DFT results

With r²SCAN + T-matrix and Boltzmann transport, we obtain for Ni on Al's site in α-Al2O3 (R-3c) (charge -1, 2 unpaired electrons, no free-carrier scattering, averaged over directions) (remark: this method missed its lab check on dopants that give free carriers; the defect's scattering is probably a little low; leaves out scattering by the defect's spin or reorientation) a defect concentration n<sub>d</sub> that lowers κ<sub>L</sub> by 10% at 300 K of 6.1e+19 cm⁻³.